Computed values

* InGaS3 (space group Cc): AM05 (remark: doubtful: it includes the strain energy of another functional's geometry) formation energy -0.57 eV per atom
* C15 V2Ta, neutral vanadium monovacancy, supercell size: 24 atoms, chemical potential limit: Ta-rich: PBE formation enthalpy 2.42 eV
* PdNiSi2 (space group Pmm2), C substituting for Si (next to 2 Ni, 4 Pd and 4 Si), 12.5% C: r²SCAN density of states N(E) averaged over approximately EF ± 0.4 eV 0.301 states/eV per atom
* ordered GaTe0.25Se0.75 (space group P3m1): LDA calculated largest energy gap near the Fermi level 0.228 eV, calculated E_LUMO − E_HOMO 0.228 eV
* Se2SiO6 (space group P2_1/c): rSCAN (remark: doubtful: it includes the strain energy of another functional's geometry) formation energy -1.50 eV per atom
* Zr2CSi(010) (space group Pmc2_1), slab thickness = 5.0 Å: PBEsol vacuum work function 4.10 eV
* GeSi2N4 (space group R3m), neutral Si-on-Ge antisite (6-fold site), 28-atom cell: HSE06@PBE calculated largest energy gap near the Fermi level 4.122 eV, calculated E_LUMO − E_HOMO 4.122 eV
* ZnSb2O6 (space group P42/mnm), (001) surface, 18.7 Å film: PBEsol mean nearest-neighbor separation 1.977 Å, vertical distance between the film's topmost and bottommost nuclei 17.77 Å, shortest interatomic distance 1.882 Å
* LaGa2 (space group Imma): optB86b-vdW density of states N(E) averaged over approximately EF ± 0.2 eV 0.624 states/eV per atom
* Sn3STe2 (space group P-3m1): PBEsol unit cell dimension a 4.327 Å, c-axis length 10.49 Å, D_calc 6.277 g cm⁻³, mean nearest-neighbor separation 3.017 Å, shortest interatomic distance 2.908 Å
* AlIn2As2Sb(100) (space group Imm2), slab thickness = 6.4 Å: r²SCAN mean nearest-neighbor separation 2.590 Å, vertical distance between the film's topmost and bottommost nuclei 5.087 Å, shortest interatomic distance 2.445 Å
* CdZn2S2Se (space group Imm2): GLLB-SC calculated band gap 2.24 eV
* ReWO6 (space group Cmmm), neutral oxygen monovacancy (site 6 of 6), 24-atom cell, μi = μi(pure element): revTPSS (remark: doubtful: it includes the strain energy of another functional's geometry) formation enthalpy 3.86 eV
* eta-Zn2Mg (space group P6_3/mmc), lead substituting for magnesium, on 1 of 12 sublattice sites: PBEsol unit cell dimension a 5.155 Å, c-axis length 8.442 Å, mean dopant-site bond length (CN = 16) 3.115 Å, volumetric strain based on volume per atom 1.987 %
* GaAl4As5 (space group Imm2), (100) surface, 4.1 Å film: PBEsol (remark: doubtful: it includes the strain energy of another functional's geometry) surface energy γ 0.65 J m-2
* ordered Sc0.5In0.5N (space group R-3m): PBE unit cell dimension a 3.269 Å, c-axis length 31.76 Å
* sodium nitride(11-20) (space group P6/mmm), slab thickness = 6.6 Å: AM05 (remark: doubtful) density of states N(E) averaged over approximately EF ± 0.2 eV 0.412 states/eV per atom
* Si2CGe (space group P3m1), boron substituting for carbon (site 2 of 2), 12.5% B doping: PBEsol (remark: doubtful) density of states N(E) averaged over approximately EF ± 0.4 eV 0.143 states/eV per atom
* CsCl-type RuAl: PBE density of states N(E) averaged over approximately EF ± 0.4 eV 0.759 states/eV per atom
* cubic lanthanum oxide, barium substituting for lanthanum (site 2 of 2), on 1 of 16 sublattice sites: AM05 (remark: doubtful: the moment doesn't fit the electron count, so bands are partly filled on this k-mesh) cell spin magnetic moment 0.538 Bohr magnetons, largest local magnetic moment (spin contribution) 0.041 Bohr magnetons
* Hf2N2ClBr (space group R3m), 2D slab, 1L: PBE+D3(BJ) mean nearest-neighbor separation 2.345 Å, separation of the outermost nuclei along the surface normal 6.383 Å, unit cell dimension a 3.582 Å
* L12 Rh3Th, neutral thorium interstitial, supercell size: 32 atoms, chemical potential limit: Th-rich: PBEsol (remark: doubtful) formation enthalpy 0.52 eV
* cobalt triphosphide (space group Im-3), iridium substituting for cobalt, on 1 of 8 sublattice sites: PBE substitutional energy -0.31 eV
* ordered W0.5Mo0.5O3 (space group Pmn2_1), 2D slab, 1L: HSE06@PBE (remark: doubtful) CBM depth below vacuum 6.56 eV
* Cd3Ca, slab model of the (111) surface, about 13 Å thick, with bismuth in place of the outermost calcium: r2SCAN+D4 vacuum work function 3.80 eV
* CuCo2 (space group P-3m1): MEAM (force field) G_Hill 70.24 GPa, Hill Young's modulus EH 187.9 GPa, elastic constant C11 307.0 GPa, elastic constant C12 146.8 GPa, elastic constant C13 137.4 GPa, elastic constant C33 284.2 GPa
* barium hydride chloride, slab model of the (100) surface, about 9 Å thick, with lead in place of the outermost barium: r²SCAN ionization potential (IP) 5.14 eV
* InAlN2 (space group P3m1), Zn substituting for Al (site 2 of 2), 1 in 8: PBEsol unit cell dimension a 3.321 Å, c-axis length 10.85 Å, mean dopant-site bond length (CN = 4) 2.071 Å, volumetric strain based on volume per atom 0.339 %
* ordered InP0.5As0.5(11-20) (space group R3m), slab thickness = 8.6 Å: LDA (remark: doubtful: it includes the strain energy of another functional's geometry) surface energy γ 0.70 J m-2
* MoNbSe4 (space group Pmma): rSCAN (remark: doubtful) density of states N(E) averaged over approximately EF ± 0.4 eV 0.469 states/eV per atom
* HgLiTe (space group Pnma), (100) surface, 11.8 Å film: PBEsol (remark: doubtful: the cells may differ in a second way, such as a distortion that only some of them made, so their differences needn't come from the stated change) vacuum work function 4.68 eV
* SnHf3O8 (space group Immm), (001) surface, 6.8 Å film: PBE ionization potential (IP) 7.69 eV